Computed values

When an O atom (bonded to 3 Ga; 3.72 Å from the defect) at interstitial H (charge -1; as a hydroxyl; nearest metals Ga at 2.3 Å, Ga at 2.6 Å, In at 2.9 Å, Ga at 2.9 Å and Zn at 3.0 Å) in amorphous InGaZnO₄ cooled from the melt at 270 K/ps is calculated with LAK on r²SCAN geometries (remark: such values missed their lab check; a learned potential made the glass; metals trap two of the electrons, and in HSE06 such forms are almost never as stable as charge +1; includes a lasting rearrangement of the glass), the quadrupole coupling C_Q of ¹⁷O is 4.28 MHz.